According to B2GP-PLYP-D3(BJ)//ωB97X-D3(BJ), BBr2⁺ formation from gas-phase BFBr2 (e⁻ + BFBr2 → BBr2⁺ + F + 2e⁻) (remark: not checked against measurements) has a thermochemical threshold Eth(0 K) of 14.02 eV.

At the r2SCAN+rVV10//rev-vdW-DF2 level, the reaction Al(EtCp)Cl* → Al(EtCp)* + Cl* on Al/Ni-terminated NiAl(110) (remark: this method puts whole depositions too far uphill) shows a reaction energy at infinite separation of the adsorbed species of -0.13 eV.